Calculated properties

tetragonal Y$_{2}$Zr (I4/mmm)
functional: r2SCAN
4d-projected local density of states at the Fermi level per eV per yttrium atom: 0.94
4d-projected local density of states at the Fermi level per eV per zirconium atom: 0.68

orthorhombic TbWC$_{2}$ (Pnma)
functional: r2SCAN
5d-projected local density of states at the Fermi level per eV per terbium atom: 0.28
5d-projected local density of states at the Fermi level per eV per tungsten atom: 0.48
2p-projected local density of states at the Fermi level per eV per carbon atom: 0.15

monoclinic CoPt (C2/m)
functional: r2SCAN
3d-projected local density of states at the Fermi level per eV per cobalt atom: 0.94
5d-projected local density of states at the Fermi level per eV per platinum atom: 0.35

tetragonal Mg$_{2}$Rh$_{5}$SiB$_{2}$ (P4/mbm)
functional: r2SCAN
4d-projected local density of states at the Fermi level per eV per rhodium atom: 0.25
3p-projected local density of states at the Fermi level per eV per silicon atom: 0.10
2p-projected local density of states at the Fermi level per eV per boron atom: 0.078

monoclinic PtSbTe$_{4}$ (P2/m)
functional: r²SCAN+rVV10
5d-projected local density of states at the Fermi level per eV per platinum atom: 0.23
5s-projected local density of states at the Fermi level per eV per antimony atom: 0.20
5p-projected local density of states at the Fermi level per eV per antimony atom: 0.10
5s-projected local density of states at the Fermi level per eV per tellurium atom: 0.015
5p-projected local density of states at the Fermi level per eV per tellurium atom: 0.41

hexagonal TiCo$_{2}$ (P6$_{3}$/mmc)
functional: r2SCAN
3d-projected local density of states at the Fermi level per eV per titanium atom: 1.17
3d-projected local density of states at the Fermi level per eV per cobalt atom: 0.88

Sc (R-3m)
functional: r2SCAN
3d-projected local density of states at the Fermi level per eV per scandium atom: 0.67

DyNi₄Si (Cmmm)
functional: r2SCAN
5d-projected local density of states at the Fermi level per eV per dysprosium atom: 0.43
3d-projected local density of states at the Fermi level per eV per nickel atom: 0.54
3p-projected local density of states at the Fermi level per eV per silicon atom: 0.36

orthorhombic Ag$_{2}$GaSnTe$_{4}$ (Fmm2)
functional: r²SCAN+rVV10
4d-projected local density of states at the Fermi level per eV per silver atom: 0.043
4s-projected local density of states at the Fermi level per eV per gallium atom: 0.020
4p-projected local density of states at the Fermi level per eV per gallium atom: 0.091
5s-projected local density of states at the Fermi level per eV per tin atom: 0.33
5p-projected local density of states at the Fermi level per eV per tin atom: 0.12
5s-projected local density of states at the Fermi level per eV per tellurium atom: 0.015

monoclinic Ag$_{7}$Se$_{3}$S (Cm)
functional: r2SCAN
4d-projected local density of states at the Fermi level per eV per silver atom: 0.16
4p-projected local density of states at the Fermi level per eV per selenium atom: 0.76
3p-projected local density of states at the Fermi level per eV per sulfur atom: 0.41

Ti4Rh2N (Fd-3m)
functional: r2SCAN
3d-projected local density of states at the Fermi level per eV per titanium atom: 1.28
4d-projected local density of states at the Fermi level per eV per rhodium atom: 0.60
2p-projected local density of states at the Fermi level per eV per nitrogen atom: 0.053

tetragonal MnPt$_{6}$Ga (P4/mmm)
functional: r2SCAN
3d-projected local density of states at the Fermi level per eV per manganese atom: 0.27
5d-projected local density of states at the Fermi level per eV per platinum atom: 0.86
4s-projected local density of states at the Fermi level per eV per gallium atom: 0.15
4p-projected local density of states at the Fermi level per eV per gallium atom: 0.13

monoclinic Ba$_{3}$Pt$_{2}$Zn$_{4}$ (C2/m)
functional: r2SCAN
5d-projected local density of states at the Fermi level per eV per barium atom: 0.94
5d-projected local density of states at the Fermi level per eV per platinum atom: 0.18
3d-projected local density of states at the Fermi level per eV per zinc atom: 0.007

tetragonal Zr$_{2}$Pt$_{2}$Zn (P4/mbm)
functional: r2SCAN
4d-projected local density of states at the Fermi level per eV per zirconium atom: 0.96
5d-projected local density of states at the Fermi level per eV per platinum atom: 0.16
3d-projected local density of states at the Fermi level per eV per zinc atom: 0.010

Sr2CuGe (P21/m)
functional: r2SCAN
4d-projected local density of states at the Fermi level per eV per strontium atom: 0.40
3d-projected local density of states at the Fermi level per eV per copper atom: 0.058
4s-projected local density of states at the Fermi level per eV per germanium atom: 0.019
4p-projected local density of states at the Fermi level per eV per germanium atom: 0.42

monoclinic ZnGa$_{5}$Al$_{4}$ (C2/m)
functional: r2SCAN
3d-projected local density of states at the Fermi level per eV per zinc atom: 0.013
4s-projected local density of states at the Fermi level per eV per gallium atom: 0.096
4p-projected local density of states at the Fermi level per eV per gallium atom: 0.31
3p-projected local density of states at the Fermi level per eV per aluminum atom: 0.22

InSn5 (Cmmm)
functional: r2SCAN
5s-projected local density of states at the Fermi level per eV per indium atom: 0.15
5p-projected local density of states at the Fermi level per eV per indium atom: 0.30
5s-projected local density of states at the Fermi level per eV per tin atom: 0.082
5p-projected local density of states at the Fermi level per eV per tin atom: 0.45

tetragonal La$_{6}$InSn (P4/mmm)
functional: r2SCAN
5d-projected local density of states at the Fermi level per eV per lanthanum atom: 1.19
4f-projected local density of states at the Fermi level per eV per lanthanum atom: 0.12
5s-projected local density of states at the Fermi level per eV per indium atom: 0.010
5p-projected local density of states at the Fermi level per eV per indium atom: 0.27
5s-projected local density of states at the Fermi level per eV per tin atom: 0.009
5p-projected local density of states at the Fermi level per eV per tin atom: 0.16

tetragonal uranium dibismuthide (UBi$_{2}$) (P4/nmm)
functional: r²SCAN+rVV10
6d-projected local density of states at the Fermi level per eV per uranium atom: 0.20
5f-projected local density of states at the Fermi level per eV per uranium atom: 1.00
6s-projected local density of states at the Fermi level per eV per bismuth atom: 0.026
6p-projected local density of states at the Fermi level per eV per bismuth atom: 0.29

rhombohedral La$_{2}$FeSi (R3m)
functional: r²SCAN+rVV10
5d-projected local density of states at the Fermi level per eV per lanthanum atom: 0.71
4f-projected local density of states at the Fermi level per eV per lanthanum atom: 0.071
3d-projected local density of states at the Fermi level per eV per iron atom: 0.76
3p-projected local density of states at the Fermi level per eV per silicon atom: 0.21

tetragonal Rb$_{3}$Cu$_{2}$F$_{6}$ (I4/mmm)
functional: r²SCAN+U
3d-projected local density of states at the Fermi level per eV per copper atom: 0.80
2p-projected local density of states at the Fermi level per eV per fluorine atom: 0.038

orthorhombic HfZrCr$_{4}$ (F222)
functional: r2SCAN
5d-projected local density of states at the Fermi level per eV per hafnium atom: 0.48
4d-projected local density of states at the Fermi level per eV per zirconium atom: 0.45
3d-projected local density of states at the Fermi level per eV per chromium atom: 0.38

orthorhombic La$_{2}$InAl$_{5}$ (Amm2)
functional: r2SCAN
5d-projected local density of states at the Fermi level per eV per lanthanum atom: 0.49
4f-projected local density of states at the Fermi level per eV per lanthanum atom: 0.071
5s-projected local density of states at the Fermi level per eV per indium atom: 0.020
5p-projected local density of states at the Fermi level per eV per indium atom: 0.22
3p-projected local density of states at the Fermi level per eV per aluminum atom: 0.22

rhombohedral Hf$_{2}$BiP (R3m)
functional: r2SCAN
5d-projected local density of states at the Fermi level per eV per hafnium atom: 0.15
6s-projected local density of states at the Fermi level per eV per bismuth atom: 0.002
6p-projected local density of states at the Fermi level per eV per bismuth atom: 0.028
3p-projected local density of states at the Fermi level per eV per phosphorus atom: 0.010